{"compound": "LiSrAs", "space_group": "P-6m2", "system": "on the lattice of LiBaAs", "method": "DFT (PBEsol)", "lowest optical phonon at the zone centre (negative if imaginary) [cm⁻¹]": 58.88}
{"compound": "tetragonal MgY2Rh", "space_group": "P4/mmm, No. 123", "method": "MACE-MPA-0 (machine-learned potential)", "remark": "without LO-TO splitting", "top optical phonon [cm-1]": 195}